{"formula": "Rb4KU3O12", "sg": "Im-3m", "xc": "HSE", "calculated E_gap [eV]": 0.0}
{"formula": "Ti₃Ir₅", "sg": "Cmmm", "xc": "r²SCAN", "volume per atom [A^3/atom]": 15}
{"formula": "LaAu₂ZnSi", "sg": "I4̄m2", "xc": "r²SCAN", "hyperbolic bandwidth [eV]": 0.00, "mean imaginary part of the interband dielectric function from 800 to 2500 nm": 29}
{"formula": "CdBiSb", "sg": "P1", "xc": "r2SCAN+rVV10", "volume per atom [A^3/atom]": 29}
{"formula": "NpI₃Br", "sg": "Cmcm", "xc": "r2SCAN+rVV10 shifted to the HSE06 gap", "refractive index na at 589 nm": 2.45, "RI at 589 nm (along b)": 2.79, "nc(589 nm)": 2.27}
{"formula": "Ca4ZnCoSi4O14", "sg": "P-4", "xc": "r2SCAN+U", "elastic constant C16 [GPa]": 0.6}
{"formula": "K₃Tl₃RuO₈", "sg": "C2/m", "xc": "r²SCAN", "largest spin magnetic moment in an atom-centered sphere [μ_B]": 1.23}
{"formula": "NdScSi", "sg": "I4/mmm", "xc": "r²SCAN", "absorptive part of the interband relative permittivity at 0.5 eV": 18, "absorptive part of the interband relative permittivity at 0.75 eV": 18, "absorptive part of the interband relative permittivity at 1 eV": 19, "absorptive part of the interband relative permittivity at 1.25 eV": 16, "absorptive part of the interband relative permittivity at 1.5 eV": 21, "absorptive part of the interband relative permittivity at 2 eV": 17}
{"formula": "CaPd₂PtB", "sg": "P4/mmm", "xc": "r²SCAN", "volume per atom [A^3/atom]": 16}
{"formula": "Ba2HfF8", "sg": "Cm", "xc": "r²SCAN", "elastic constant C11 [GPa]": 94.5, "elastic constant C12 [GPa]": 47.9, "elastic constant C13 [GPa]": 43.0, "elastic constant C22 [GPa]": 47.6, "elastic constant C23 [GPa]": 43.2, "elastic constant C33 [GPa]": 138}
{"formula": "NbVCTe₂", "sg": "P3m1", "xc": "r2SCAN+rVV10", "real part of the dielectric function at 633 nm": 12, "imaginary part of the relative permittivity at 633 nm": 16}
{"formula": "Co3NiSb12", "sg": "R-3", "xc": "r²SCAN", "elastic constant C11 [GPa]": 162, "elastic constant C12 [GPa]": 47.9, "elastic constant C13 [GPa]": 54.8, "elastic constant C33 [GPa]": 155, "elastic constant C44 [GPa]": 63.5, "elastic constant C14 [GPa]": -10.6}